DFT results

zinc-blende cadmium selenide [F-43m] | r²SCAN | calculated Kane energy of the transition across the least direct gap 10.20 eV